First-principles data

* ThBaO3 (space group Cmcm, #63): HSE06 calculated smallest direct band-gap energy E_g,dir 4.92 eV
* FeI3 (space group C2/m): r2SCAN+rVV10 calculated smallest direct band-gap energy E_g,dir 1.10 eV
* CoAgRb2Cl6 (space group Fm-3m, #225): HSE06 calculated smallest direct band-gap energy E_g,dir 2.60 eV
* La2Cd3O2Br8 (space group P-3m1): HSE06 calculated smallest direct band-gap energy E_g,dir 4.21 eV
* FeSr2O4 (space group Cmce, #64): r2SCAN+U+rVV10 calculated smallest direct band-gap energy E_g,dir 0.46 eV
* CsNaWS4 (space group I-4): HSE06 calculated smallest direct band-gap energy E_g,dir 2.90 eV
* TlAgS (space group Pnma): HSE06 calculated smallest direct band-gap energy E_g,dir 1.08 eV
* MnMg4Te4S (space group I-4, #82): r2SCAN+rVV10 calculated smallest direct band-gap energy E_g,dir 2.60 eV
* HgAt (space group I4/mmm, #139): HSE06 calculated smallest direct band-gap energy E_g,dir 1.88 eV
* KHgC3N3 (space group P21, #4): r2SCAN+rVV10 calculated smallest direct band-gap energy E_g,dir 4.70 eV
* Mg2HF3 (space group C2/m, #12): HSE06 calculated smallest direct band-gap energy E_g,dir 6.34 eV, ρ 2.20 g/cm3, energy relative to the most stable decomposition products 46 meV atom⁻¹
* Cr2GaK4F12 (space group I41md, #109): r²SCAN calculated smallest direct band-gap energy E_g,dir 1.09 eV